Computed values

- a regular Al atom (as a self-trapping site) near the interface of amorphous Al2O3 on amorphous InGaZn4O7, 3.7 Å into the amorphous Al2O3 from interface 2, at a site bonded to 4 O: HSE06 (remark: one site in one model; shallow levels aren't counted) stable charge across the gap of amorphous InGaZn4O7 0.00 e